hydrolysis of the Si–O bond in the SiO2 cluster model Si(OH)3-OSiF3 by H2O in aqueous solution, microsolvated by 3 additional waters, in pure water, associative channel by PBE0-D3(BJ)/SMD//B3LYP-D4 (remark: this method missed its lab check) → overall free-energy barrier ΔG‡ (25 °C, largest climb from the reactants or any earlier minimum) 73.1 kJ/mol, per-bond log10 TST rate (rate in s⁻¹) in water alone at T = 25 °C 0.0